4H-carborundum [No. 186], N–vacancy complex (N_C–V_Si), 4H polytype, charge state -1, S = 1, at the hexagonal C and quasi-cubic Si sites, approximately Cs symmetry / HSE06 / total spin population on the C atoms: 1.90 electrons / total spin population on the N atoms: 0.00 electrons / total spin population on the Si atoms: 0.10 electrons